Relaxed structures from a DFT study of these cases:
- a Si dangling bond (backed by three O) with Sb in place of the Si near the interface of SiO2 on Si0.5Ge0.5(001) strained to Si
- a Si dangling bond (backed by three O) near the interface of SiO2 on Si0.5Ge0.5(001) strained to Si

They can include metastable forms and reference structures, such as a clean host or a free molecule. Learned potentials proposed many of the starting structures, and made any amorphous part.

A periodic cell (Ge44H5O69SbSi88, charge -2), relaxed in r2SCAN:
207
Lattice="10.8886 0 0 0 10.8886 0 0.5626 0.159 30.5215" pbc="T T T"
O 2.869 8.17 0.13
O 8.382 2.674 0.266
Si 1.698 7.103 0.612
Si 1.301 1.275 0.748
Si 4.394 4.151 0.656
Si 3.93 9.328 0.657
Si 7.289 1.553 0.799
Si 7.482 7.369 0.801
Si 9.101 9.118 0.785
Si 9.43 3.804 0.87
Si 2.8 5.411 1.882
Si 8.294 5.504 2.014
Ge 0.125 8.249 1.965
Ge 5.609 8.256 1.979
Si 2.795 10.885 2.01
Ge 5.714 2.807 2.068
Ge 0.109 2.682 2.202
Si 8.271 10.83 2.154
Ge 4.197 6.78 3.332
Ge 4.201 1.396 3.375
Si 1.543 4.111 3.42
Ge 9.702 6.807 3.44
Si 1.483 9.557 3.439
Si 7.02 4.168 3.491
Si 6.875 9.569 3.517
Ge 9.619 1.289 3.578
Si 2.883 2.783 4.798
Ge 5.557 5.438 4.848
Si 2.865 8.19 4.752
Si 8.3 8.21 4.798
Si 8.316 2.786 4.866
Ge 0.165 5.408 4.867
Ge 0.145 10.815 4.938
Ge 5.519 10.904 4.891
Ge 1.556 1.389 6.237
Si 4.189 4.089 6.249
Ge 1.572 6.824 6.23
Ge 6.987 6.833 6.237
Si 4.143 9.51 6.234
Ge 6.968 1.402 6.259
Si 9.66 4.071 6.274
Si 9.604 9.491 6.279
Si 2.863 5.417 7.643
Si 8.296 5.405 7.621
Ge 0.146 8.185 7.642
Ge 5.574 8.221 7.635
Si 2.835 10.848 7.633
Si 8.28 10.862 7.64
Ge 0.157 2.752 7.668
Ge 5.584 2.785 7.659
Ge 4.178 1.359 9.017
Ge 9.641 6.774 9.03
Ge 9.623 1.351 9.064
Si 1.553 4.081 9.059
Si 6.992 4.096 9.06
Ge 4.195 6.809 9.061
Si 1.514 9.529 9.052
Si 6.954 9.548 9.055
Si 2.889 2.749 10.445
Ge 11.035 5.381 10.448
Si 2.854 8.215 10.447
Si 8.3 8.177 10.39
Ge 5.554 10.883 10.44
Si 8.305 2.761 10.466
Ge 5.605 5.412 10.464
Ge 11.02 10.836 10.473
Ge 1.57 1.348 11.845
Ge 1.554 6.771 11.841
Si 9.598 9.473 11.82
Si 4.165 9.57 11.847
Ge 6.925 1.395 11.87
Si 4.226 4.065 11.863
Si 9.664 4.064 11.877
Ge 7.015 6.809 11.86
Ge 11.079 2.732 13.244
Si 2.915 5.398 13.241
Ge 10.969 8.115 13.199
Ge 5.591 8.249 13.184
Si 8.225 10.793 13.168
Si 8.341 5.406 13.273
Si 2.866 10.876 13.312
Ge 5.568 2.792 13.365
Ge 9.615 1.242 14.489
Si 1.467 9.437 14.55
Si 1.603 4.068 14.642
Ge 4.269 6.848 14.61
Si 7.03 4.143 14.736
Ge 9.644 6.772 14.747
Si 6.92 9.534 14.666
Ge 4.169 1.393 14.814
Si 10.935 10.705 15.845
Si 8.384 2.652 15.95
Si 2.812 8.167 15.957
Ge 11.139 5.382 16.074
Ge 5.822 5.703 16.102
Si 8.273 8.231 16.066
Si 3.03 2.994 16.205
Ge 5.627 10.891 16.165
O 1.083 0.861 16.577
Si 10.089 3.603 17.226
Si 4.24 4.6 17.342
Si 3.993 9.599 17.346
Si 7.332 1.157 17.405
Si 1.844 6.57 17.374
Si 9.441 9.744 17.353
Si 0.812 1.996 17.695
O 2.309 2.64 17.703
Ge 6.957 7.165 17.756
O 3.081 5.631 17.919
O 8.423 10.921 17.927
H 3.092 10.535 18.077
O 5.024 3.969 18.635
H 9.668 3.981 18.59
O 6.827 1.999 18.723
O 1.123 7.195 18.703
O 9.999 8.952 18.695
Si 5.359 8.538 18.862
O 0.351 1.211 19.043
Si 6.336 3.396 19.37
O 7.559 4.468 19.442
Si 10.648 7.653 19.421
O 9.609 6.397 19.469
Si 8.02 6.027 19.645
O 5.974 9.815 19.734
O 4.762 7.519 20.024
Si 10.94 1.216 20.616
O 5.867 3.094 20.879
O 11.061 8.109 20.924
O 9.349 1.154 20.984
O 0.682 2.57 21.207
O 7.771 6.329 21.249
Si 5.668 10.379 21.219
O 0.719 10.754 21.234
O 4.678 0.762 21.283
O 3.28 2.927 21.526
Si 4.575 7.653 21.625
Si 4.749 2.317 21.731
O 1.628 4.935 21.886
Si 10.954 9.411 21.868
O 7.059 10.868 21.863
O 3.051 7.254 21.992
Si 8.618 0.232 22.109
Si 1.808 3.319 22.074
O 4.95 9.178 22.055
O 9.376 9.69 22.137
O 5.524 6.646 22.453
Si 7.026 6.107 22.673
Si 2.351 6.049 22.809
O 7.004 4.547 23.138
O 5.252 2.493 23.267
O 0.817 9.141 23.265
O 8.777 0.951 23.542
O 1.559 2.824 23.593
O 3.493 5.233 23.618
O 1.335 6.649 23.9
O 7.673 6.967 23.889
Si 6.233 3.484 24.098
H 1.986 3.277 24.328
Si 0.673 8.025 24.429
O 10.015 7.708 24.679
O 7.26 2.567 24.941
Si 8.146 1.214 24.998
O 5.347 4.319 25.165
Si 3.947 5.113 25.156
Si 8.59 7.223 25.2
O 7.233 10.823 25.436
O 2.752 4.237 25.83
O 4.12 6.569 25.814
O 1.354 8.544 25.775
O 9.389 1.446 26.002
O 8.714 5.834 26.034
O 8.027 8.399 26.171
O 5.506 8.825 26.174
Si 6.937 9.57 26.432
O 0.823 2.646 26.692
Sb 2.387 9.853 26.769
Si 4.644 7.642 26.919
Si 2.081 3.562 27.143
Si 10.192 2.248 27.154
O 9.417 3.64 27.433
Si 9.03 5.214 27.501
O 3.388 8.383 27.604
O 3.206 2.618 27.809
O 5.388 4.142 27.928
O 6.943 10.175 27.936
O 5.552 6.816 27.977
O 1.669 4.742 28.144
O 10.269 6.055 28.141
O 1.054 10.033 28.151
O 5.423 1.442 28.261
O 10.3 1.242 28.412
O 7.698 5.336 28.397
Si 4.638 2.829 28.537
Si 6.107 5.436 28.626
Si 6.199 0.231 29.033
Si 0.617 5.548 29.078
Si 10.958 10.829 29.155
O 9.846 9.795 29.722
O 1.441 6.732 29.791
O 5.121 10.216 29.832
H 7.727 7.306 29.891
O 7.276 0.935 29.99
O 4.446 3.148 30.107
O 10.868 4.508 30.118
H 2.442 2.264 30.209
O 5.77 5.391 30.209
O 0.839 0.42 30.482

A periodic cell (Ge44H5O69SbSi88), relaxed in r2SCAN:
207
Lattice="10.8886 0 0 0 10.8886 0 0.5626 0.159 30.5215" pbc="T T T"
O 2.867 8.159 0.15
O 8.375 2.668 0.275
Si 4.392 4.144 0.629
Si 1.693 7.084 0.591
Si 3.934 9.321 0.64
Si 1.286 1.256 0.725
Si 7.284 1.537 0.778
Si 9.434 3.8 0.845
Si 7.481 7.351 0.777
Si 9.11 9.105 0.767
Si 2.805 5.403 1.876
Ge 5.709 2.793 2.05
Si 8.295 5.5 2.008
Ge 0.127 8.229 1.957
Ge 5.613 8.239 1.966
Si 2.792 10.88 2
Si 8.275 10.824 2.143
Ge 0.115 2.68 2.187
Ge 4.202 6.769 3.32
Ge 4.202 1.388 3.361
Si 1.539 4.108 3.416
Ge 9.704 6.796 3.433
Si 1.478 9.55 3.429
Si 7.007 4.157 3.477
Si 6.871 9.563 3.506
Ge 9.631 1.282 3.556
Si 2.868 8.18 4.748
Si 2.885 2.771 4.798
Ge 5.552 5.436 4.841
Si 8.301 8.197 4.804
Si 8.319 2.769 4.857
Ge 0.165 5.411 4.864
Ge 0.143 10.815 4.93
Ge 5.517 10.906 4.881
Ge 1.546 1.385 6.23
Si 4.191 4.087 6.246
Ge 1.564 6.827 6.226
Ge 6.972 6.826 6.23
Si 4.146 9.514 6.226
Ge 6.959 1.4 6.25
Si 9.659 4.072 6.262
Si 9.609 9.493 6.277
Si 2.865 5.427 7.648
Si 8.298 5.412 7.627
Ge 0.145 8.179 7.65
Ge 5.572 8.217 7.637
Si 2.834 10.858 7.636
Si 8.284 10.871 7.647
Ge 0.156 2.746 7.669
Ge 5.584 2.778 7.664
Ge 4.18 1.361 9.02
Ge 9.647 6.771 9.036
Ge 9.631 1.352 9.069
Si 1.544 4.084 9.058
Si 6.983 4.1 9.067
Ge 4.202 6.812 9.065
Si 1.507 9.534 9.056
Si 6.945 9.552 9.056
Si 2.886 2.749 10.449
Si 8.297 8.173 10.398
Si 8.304 2.758 10.477
Ge 5.601 5.423 10.477
Ge 11.031 5.386 10.458
Si 2.852 8.212 10.457
Ge 11.02 10.848 10.483
Ge 5.55 10.894 10.452
Ge 1.539 6.782 11.849
Si 9.594 9.483 11.821
Ge 1.561 1.361 11.857
Ge 6.912 1.405 11.878
Si 4.22 4.075 11.871
Si 9.663 4.069 11.888
Ge 7.006 6.819 11.872
Si 4.169 9.574 11.861
Ge 10.957 8.118 13.212
Ge 5.586 8.247 13.204
Si 8.217 10.806 13.176
Ge 11.07 2.73 13.268
Si 2.909 5.415 13.259
Si 8.341 5.418 13.289
Si 2.864 10.891 13.325
Ge 5.56 2.797 13.376
Ge 9.604 1.246 14.503
Ge 4.271 6.85 14.628
Si 1.459 9.442 14.556
Si 1.593 4.076 14.658
Si 7.021 4.147 14.744
Si 6.915 9.539 14.676
Ge 4.173 1.397 14.825
Ge 9.643 6.779 14.763
Si 10.935 10.719 15.86
Si 8.377 2.658 15.966
Si 2.805 8.169 15.967
Ge 11.129 5.384 16.095
Ge 5.819 5.706 16.123
Si 8.269 8.235 16.084
Si 3.025 2.993 16.222
Ge 5.619 10.889 16.179
O 1.085 0.891 16.559
Si 10.081 3.605 17.249
Si 7.32 1.164 17.421
Si 4.237 4.597 17.363
Si 1.835 6.578 17.391
Si 3.98 9.605 17.358
Si 9.443 9.751 17.373
Si 0.807 1.996 17.713
O 2.3 2.649 17.713
Ge 6.951 7.175 17.776
O 3.072 5.631 17.91
O 8.415 10.926 17.917
H 3.066 10.554 18.053
O 5.019 3.97 18.648
H 9.653 3.991 18.606
O 6.815 2.005 18.727
O 1.119 7.205 18.712
O 10.002 8.956 18.701
Si 5.344 8.547 18.879
O 11.223 1.181 19.03
Si 6.33 3.399 19.392
O 7.552 4.474 19.43
Si 10.645 7.659 19.443
O 9.605 6.404 19.464
Si 8.023 6.025 19.661
O 5.963 9.826 19.731
O 4.747 7.519 20.02
Si 10.941 1.209 20.617
O 5.869 3.094 20.895
O 11.057 8.114 20.939
O 9.352 1.152 20.983
O 0.694 2.576 21.16
Si 5.666 10.381 21.229
O 0.727 10.753 21.238
O 4.677 0.764 21.289
O 7.768 6.327 21.253
O 3.283 2.934 21.526
Si 4.564 7.649 21.628
Si 4.744 2.317 21.747
O 1.621 4.937 21.872
Si 10.961 9.418 21.889
O 7.064 10.863 21.856
O 3.04 7.255 21.988
Si 8.62 0.236 22.116
Si 1.802 3.321 22.057
O 4.951 9.172 22.051
O 9.383 9.699 22.154
O 5.514 6.632 22.437
Si 7.014 6.099 22.678
Si 2.341 6.046 22.804
O 7.002 4.54 23.139
O 5.247 2.49 23.28
O 0.827 9.142 23.282
O 8.767 0.968 23.542
O 1.53 2.817 23.567
O 3.487 5.231 23.61
O 1.328 6.641 23.898
O 7.648 6.966 23.892
Si 6.229 3.484 24.107
H 1.966 3.253 24.307
Si 0.662 8.013 24.432
O 10 7.699 24.655
Si 8.133 1.213 25
O 7.251 2.569 24.959
Si 3.936 5.108 25.148
O 5.344 4.329 25.167
Si 8.581 7.217 25.191
O 7.222 10.816 25.427
O 2.748 4.213 25.815
O 4.09 6.559 25.824
O 1.321 8.514 25.799
O 9.372 1.429 26.016
O 8.712 5.827 26.026
O 8.024 8.389 26.172
O 5.5 8.811 26.159
Si 6.929 9.557 26.413
O 0.813 2.627 26.69
Sb 2.369 9.841 26.744
Si 4.631 7.638 26.909
Si 2.073 3.545 27.123
Si 10.181 2.237 27.152
O 9.414 3.633 27.443
Si 9.021 5.206 27.488
O 3.388 8.397 27.604
O 3.193 2.604 27.808
O 5.376 4.136 27.928
O 6.932 10.16 27.925
O 5.536 6.815 27.979
O 1.665 4.73 28.127
O 10.255 6.05 28.145
O 1.073 10.038 28.17
O 5.42 1.44 28.265
O 10.294 1.24 28.425
O 7.69 5.333 28.392
Si 4.625 2.822 28.524
Si 6.099 5.434 28.608
Si 6.196 0.22 29.011
Si 0.615 5.537 29.051
Si 10.952 10.822 29.147
O 9.839 9.777 29.715
O 1.44 6.718 29.781
O 5.122 10.212 29.832
H 7.738 7.292 29.867
O 7.279 0.907 29.984
O 4.427 3.14 30.102
O 10.882 4.501 30.114
H 2.426 2.228 30.174
O 5.773 5.385 30.203
O 0.802 0.394 30.51

A periodic cell (Ge44H5O69SbSi88), relaxed in HSE06:
207
Lattice="10.8886 0 0 0 10.8886 0 0.5626 0.159 30.5215" pbc="T T T"
O 2.876 8.157 0.168
O 8.373 2.674 0.295
Si 4.403 4.154 0.633
Si 1.704 7.082 0.604
Si 1.298 1.241 0.731
Si 3.941 9.318 0.656
Si 7.285 1.54 0.788
Si 7.498 7.352 0.797
Si 9.124 9.112 0.778
Si 9.436 3.799 0.862
Si 2.819 5.408 1.886
Si 8.301 5.498 2.027
Ge 0.135 8.227 1.967
Ge 5.624 8.237 1.976
Si 2.791 10.866 2.017
Ge 5.708 2.793 2.057
Si 8.279 10.826 2.149
Ge 0.124 2.671 2.189
Ge 4.211 6.771 3.33
Ge 4.201 1.386 3.366
Si 1.549 4.106 3.416
Ge 9.71 6.797 3.443
Si 1.483 9.542 3.445
Si 7.009 4.156 3.486
Si 6.879 9.563 3.511
Ge 9.635 1.282 3.562
Si 2.888 2.771 4.801
Ge 5.555 5.435 4.849
Si 2.874 8.177 4.757
Si 8.306 8.199 4.808
Si 8.322 2.769 4.86
Ge 0.174 5.408 4.865
Ge 0.145 10.812 4.936
Ge 5.52 10.906 4.883
Ge 1.55 1.385 6.232
Ge 1.57 6.822 6.231
Ge 6.977 6.826 6.233
Si 4.15 9.514 6.229
Ge 6.963 1.399 6.252
Si 4.192 4.086 6.25
Si 9.663 4.072 6.261
Si 9.609 9.492 6.282
Si 8.303 5.409 7.625
Ge 0.148 8.177 7.648
Ge 5.575 8.216 7.637
Si 2.838 10.855 7.635
Si 8.286 10.869 7.649
Ge 0.157 2.745 7.668
Ge 5.588 2.778 7.663
Si 2.869 5.423 7.652
Ge 4.183 1.361 9.017
Ge 9.65 6.769 9.034
Ge 9.631 1.353 9.068
Si 1.546 4.082 9.057
Si 6.988 4.099 9.063
Ge 4.203 6.813 9.065
Si 1.51 9.533 9.052
Si 6.948 9.551 9.055
Si 2.887 2.748 10.444
Si 8.299 8.173 10.392
Ge 5.553 10.894 10.449
Si 8.303 2.758 10.473
Ge 5.605 5.422 10.471
Ge 11.034 5.386 10.454
Si 2.852 8.213 10.453
Ge 11.023 10.846 10.476
Ge 1.54 6.783 11.847
Si 9.594 9.482 11.812
Ge 1.563 1.358 11.85
Ge 6.913 1.406 11.877
Si 4.221 4.074 11.861
Si 9.661 4.07 11.88
Ge 7.008 6.819 11.866
Si 4.166 9.576 11.854
Si 2.913 5.413 13.248
Ge 10.956 8.121 13.206
Ge 5.582 8.247 13.192
Si 8.219 10.801 13.167
Ge 11.069 2.729 13.254
Si 8.34 5.417 13.279
Si 2.864 10.889 13.319
Ge 5.556 2.797 13.368
Ge 9.608 1.245 14.49
Si 1.594 4.074 14.639
Ge 4.269 6.85 14.619
Si 1.461 9.445 14.552
Si 7.018 4.149 14.73
Si 6.911 9.538 14.662
Ge 4.168 1.395 14.819
Ge 9.637 6.781 14.751
Si 8.374 2.657 15.941
Si 10.933 10.719 15.852
Si 2.806 8.168 15.96
Ge 11.131 5.385 16.067
Ge 5.819 5.708 16.112
Si 8.253 8.23 16.07
Si 3.014 2.993 16.209
Ge 5.618 10.885 16.166
O 1.072 0.876 16.578
Si 10.075 3.61 17.216
Si 4.231 4.595 17.345
Si 9.431 9.746 17.346
Si 7.321 1.166 17.399
Si 1.832 6.572 17.374
Si 3.984 9.6 17.352
Si 0.795 2.006 17.703
O 2.286 2.655 17.694
Ge 6.945 7.171 17.773
O 3.069 5.63 17.889
O 8.415 10.928 17.887
H 3.07 10.551 18.041
O 5.021 3.968 18.622
H 9.635 4.012 18.562
O 6.818 2.014 18.697
O 1.105 7.196 18.687
O 9.992 8.942 18.662
Si 5.342 8.548 18.881
O 11.204 1.229 19.037
Si 6.327 3.398 19.372
O 7.547 4.472 19.422
Si 10.639 7.66 19.419
O 9.599 6.406 19.461
Si 8.021 6.019 19.659
O 5.954 9.828 19.729
O 4.751 7.526 20.027
Si 10.933 1.235 20.622
O 5.857 3.086 20.868
O 11.057 8.137 20.902
O 9.348 1.178 21.001
O 0.689 2.591 21.178
O 7.769 6.313 21.25
Si 5.665 10.384 21.225
O 0.719 10.771 21.218
O 4.674 0.763 21.284
O 3.279 2.93 21.524
Si 4.574 7.656 21.634
Si 4.741 2.315 21.733
O 7.064 10.869 21.842
O 1.635 4.942 21.877
Si 10.955 9.433 21.857
O 3.054 7.258 21.994
Si 8.616 0.241 22.113
Si 1.807 3.328 22.064
O 4.955 9.179 22.052
O 9.38 9.707 22.122
O 5.532 6.652 22.445
Si 7.026 6.101 22.68
Si 2.342 6.058 22.807
O 6.992 4.545 23.143
O 0.817 9.154 23.249
O 5.25 2.492 23.259
O 8.758 0.941 23.553
O 1.542 2.825 23.574
O 3.477 5.25 23.629
O 1.311 6.661 23.876
O 7.684 6.957 23.886
Si 6.221 3.481 24.099
H 1.967 3.268 24.313
Si 0.666 8.04 24.411
O 10.01 7.742 24.676
O 7.244 2.564 24.942
Si 8.128 1.213 25.004
O 5.328 4.308 25.162
Si 3.933 5.108 25.159
Si 8.596 7.232 25.193
O 7.218 10.826 25.452
O 2.741 4.226 25.828
O 4.114 6.552 25.835
O 1.36 8.553 25.75
O 9.368 1.45 26.011
O 8.744 5.848 26.032
O 8.012 8.395 26.166
O 5.496 8.816 26.185
Si 6.924 9.563 26.429
O 0.816 2.629 26.702
Sb 2.382 9.847 26.749
Si 4.63 7.635 26.923
Si 2.072 3.55 27.133
Si 10.181 2.244 27.152
O 9.423 3.644 27.444
Si 9.034 5.217 27.491
O 3.376 8.387 27.598
O 3.199 2.617 27.814
O 5.394 4.135 27.938
O 6.926 10.165 27.94
O 5.529 6.814 27.997
O 1.658 4.723 28.143
O 1.05 10.037 28.137
O 10.262 6.052 28.164
O 5.415 1.444 28.291
O 10.288 1.237 28.416
O 7.695 5.349 28.38
Si 4.629 2.832 28.534
Si 6.108 5.436 28.613
Si 6.195 0.224 29.028
Si 0.618 5.535 29.069
Si 10.953 10.82 29.134
O 9.851 9.781 29.727
O 1.453 6.705 29.8
H 7.762 7.278 29.89
O 5.128 10.218 29.854
O 7.277 0.912 29.998
O 4.421 3.165 30.105
O 10.879 4.511 30.135
H 2.478 2.215 30.208
O 5.794 5.382 30.208
O 0.828 0.397 30.479
